Simulation summary

1. baddeleyite (ZrO₂), gallium-carbon pair (GaZr–CO), charge 0, spin 1/2, on the O site with 3 Zr at a mean 2.09 Å, about C1 symmetry, nucleus: Zr with 7 O at 2.04 to 2.35 Å, 3.32 Å from the atom with the most spin: PBEsol on HSE06 geometries (remark: this charge is never the stable one; the isotropic part is numerically unsure by about 3 MHz; the isotropic part lacks core polarization) ⁹¹Zr isotropic hyperfine coupling constant -8.08 MHz